First-principles data

r2SCAN predicts that monoclinic MgSnI4 (P2/m, No. 10) has a formation energy from the elements of -0.87 eV atom⁻¹.
PBEsol gives the (115) surface of Zr7AgGa2 (P4/mmm) a surface energy of 1.80 J/m².
r2SCAN predicts that the (210) face of monoclinic MgZnSi2N4 (Pc, No. 7) has a surface energy of 2.30 J/m².
r2SCAN predicts that the (10-1) surface of DyPt3Si2 (C2/m) has a work function Φ of 4.62 eV.
HSE06 predicts that tetragonal cadmium diarsenide (I4_122, No. 98) has a calculated lowest direct bandgap of 1.50 eV and a calculated SOC-corrected band gap of 0.93 eV. In experiments on CdAs2 (I4122), the band gap is 1.0 eV (298 K).
HSE06 predicts that monoclinic Cu2ScGaO4 (C2/c, No. 15) has a magnetic moment per atom of 0.00 μB/atom.
HSE06+D3 gives monoclinic TlIn2GaO4(OH)4 (P2_1, No. 4) a calculated SOC-corrected band gap of 2.93 eV, a ρ of 6.93 g/cc and an energy relative to competing phases of 25 meV/atom.
an optimally tuned hybrid with spin-orbit coupling gives NaSrCaInO4 (P2/c) a calculated energy band gap of 5.07 eV.
the study of doping limits (r²SCAN+rVV10, against HSE06's band edges) predicts that HgMo3Te6 (R3m) has an n-type dopability limit below the conduction-band minimum (CBM) of -0.59 eV.
r2SCAN gives the (101) face of monoclinic MnAg3Au2 (C2/m, No. 12) a surface energy of 1.05 J/m².
r2SCAN predicts that the (41-1) face of monoclinic Th3HfO8 (P2_1/c, No. 14) has a surface energy of 0.93 J/m².
r²SCAN+rVV10 predicts that the (10-12) face of hexagonal LiSrAs (P-6m2, No. 187) (remark: may be polar) has a surface energy of 0.81 J/m².
r2SCAN gives Mo2N (Cmcm) a magnetic moment per atom of 0.00 μB/atom.
r2SCAN predicts that the (010) surface of SrTi3O7 (Cm) has a surface energy of 0.97 J/m².
r2SCAN gives the (11-1) face of triclinic ordered TiGe0.125Si0.875 (P-1, No. 2) a work function Φ of 3.95 eV.
r2SCAN predicts that CaScInTeSe6 (C2) has a ρ of 4.74 g/cc, an energy relative to competing phases of 47 meV/atom and an E_coh of 3.68 eV atom⁻¹.
a hydrogen-like model (on r²SCAN+rVV10's band mass) predicts that substitutional arsenic on the tellurium site in wurtzite beryllium telluride (P6_3mc, No. 186) (remark: a hydrogen-like estimate) has an acceptor ionization energy ΔEA from the valence band edge of 0.12 eV and a depth of the deepest CTL from the closest band edge of 0.12 eV.
r2SCAN predicts that hexagonal Fe6Ge2P (P-62m, No. 189) has a largest atomic magnetic moment of 2.57 μB, a magnetization of 1.37 T, an absolute value of the spin polarization at EF of 35 % and a magnetic energy difference ΔE = E_other − EFM (lowest-energy other order) of 34 meV per magnetic atom.
r2SCAN gives orthorhombic CaSc2Te4 (Pnma, No. 62) a formation energy from the elements of -1.55 eV atom⁻¹.
r2SCAN predicts that NaMgCd3InO6 (C2) has a formation energy from the elements of -1.72 eV atom⁻¹.
r2SCAN gives the (061) face of orthorhombic YCoSi2 (Cmcm, No. 63) (spin-restricted) a surface energy of 1.68 J/m².
r2SCAN gives the (110) face of tetragonal TaZn2Ga (P4/mmm, No. 123) a work function Φ of 4.17 eV.
r²SCAN+rVV10 predicts that monoclinic CsTa3SnSb2 (C2/m, No. 12) has a formation energy from the elements of -0.32 eV atom⁻¹.
r2SCAN predicts that K2Ti2Si2O (I4/mmm) has a ρ of 2.32 g/cc, an E_coh of 4.20 eV atom⁻¹ and a density of states at the Fermi energy of 0.676 per eV per atom.